First-principles data

With r²SCAN, we obtain for Y on a lattice site (Y_V) in body-centered cubic V (1 out of 32) a substitution energy of 2.66 eV.

With DFT-LDA, we obtain for GeSbTe3 in P21/m (remark: doubtful) a density of electronic states g(E) within roughly 0.2 eV on either side of the Fermi level of 0.570 states/eV per atom.

Calculations on a (001) slab of CrPdAs in #62 (slab thickness = 11.3 Å) with GGA-PBEsol yield a density of electronic states g(E) within roughly 0.2 eV on either side of the Fermi level of 0.464 states/eV per atom and a spin polarization near the Fermi level of 59.94 %.

Calculations on Hf substituting for Y (HfY) (site 4 of 4) in ordered YSc₀.₇₅In₀.₂₅N₂ in #44 (1 out of 8) with mTASK yield a theoretical widest band gap in the vicinity of the Fermi level of 1.161 eV and a theoretical HOMO-LUMO gap of 0.000 eV.

With r²SCAN, we obtain for a neutral Sn-site vacancy (VSn) (6-fold site) in Co₃Sn₂S₂ in #166 (28-atom simulation cell, with respect to the elemental phases) an E_f of 2.07 eV.

With GGA-PBEsol, we obtain for Ni substituting for Mn (NiMn) in tetragonal MnN (1 out of 16) a density of electronic states g(E) within roughly 0.4 eV on either side of the Fermi level of 0.562 states/eV per atom, a spin polarization near the Fermi level of 6.78 % and a maximum local spin moment of 2.744 Bohr magnetons.

With HSE, we obtain for Sb substituting for Te (SbTe) in a sheet of ordered MoS₀.₅SeTe₀.₅ (12.5% Sb doping) (remark: doubtful) a VBM depth below vacuum of 5.68 eV.

Calculations on Ba₃SiGe₂O₉ in #166 with r²SCAN yield a θD^el of 504.6 K.